First-principles data

When hexagonal Ge2Sb2Te5 (P-3m1) is calculated with HSE06+D3, the net magnetic moment μ is 0.00 μB/atom. We ran HSE06 on Pr2Zr2O7 (Fd-3m) and found that its ΔHf is -3.58 eV/atom. We ran the study of a defect (r²SCAN+rVV10, against HSE06's band edges) on a carbon interstitial (Cᵢ) in trigonal Bi₄As₂Se₃ (#164) and found that its defect formation energy E_f (EF at midgap, most favorable chemical potentials) is 3.26 eV and its interstitial formation energy at mid-gap (elemental reference) is 3.26 eV. When the (0001) surface of trigonal Mg₃ZrCu₈ (#156) is calculated with RPBE, the adsorption energy of intact H₂O (RPBE) is -0.41 eV. We ran r²SCAN on rhombohedral La₃YO₆ (#148) and found that its net magnetic moment μ is 0.00 μB/atom. When trigonal MnSb₂O₆ (#150) (element: Cu) is calculated with the filling of voids (a learned potential's choice of filling), the inserted Cu per f.u. is 1. When scheelite-type HfGeO₄ is calculated with r²SCAN, the single-particle level of the hole polaron measured from the VBM is 1.56 eV and the hole self-trapping energy is 0.50 eV. We ran the study of doping limits (r²SCAN+rVV10, against HSE06's band edges) on monoclinic Cu₂GeSeS₂ (#9) and found that its EF − EV at the p-type doping limit is -0.47 eV, its E_CBM − E_pin for n-type doping is 0.23 eV and its min(n-type doping limit below CBM, p-type doping limit above VBM) is -0.47 eV. We ran HSE06+D3 on trigonal MgIn₂Te₂Se₂ (#164) and found that its ΔHf is -0.74 eV/atom. When germanium replacing arsenic (Ge_As) in orthorhombic Sb₃AsS₆ (#26) is calculated with r²SCAN+rVV10, against HSE06's band edges, the donor level below the CBM is 0.77 eV, the EA − EV is 0.67 eV and the trap depth of the deepest defect level, relative to the nearest band edge is 0.67 eV. We ran the study of a defect (r²SCAN+rVV10, against HSE06's band edges) on interstitial Cl in Ag2CdGeTe3Se (Cm) and found that its defect formation energy E_f (EF at midgap, most favorable chemical potentials) is 1.81 eV and its interstitial formation energy at mid-gap (elemental reference) is 0.19 eV. When rhombohedral Na₂Sn(SeO₄)₂ (#166) is calculated with DD-r²SCANH with spin-orbit coupling, the calculated energy gap is 5.36 eV. When the (101) surface of ThWGe2 (Pnma) is calculated with r²SCAN+rVV10, the WF is 3.45 eV. We ran r²SCAN+rVV10 on the (110) surface of MgCd2ZnTe4 (I-4) and found that its χ (semilocal DFT) is 3.91 eV and its semilocal IP is 5.66 eV. When tetragonal ZnBeO₂ (#122) is calculated with G0W0@r²SCAN, the calculated Eg (G0W0) is 5.51 eV. We ran r²SCAN on the (10-10) surface of hexagonal YAgSn (#189) and found that its surface formation energy is 1.22 J/m2.